Calculated properties

RPBE predicts that orthorhombic CuAsTe (100) (space group Pnma) (remark: on (100), next to Cu and Te) has a RPBE activation energy for O2 dissociation from the gas phase of 1.05 eV.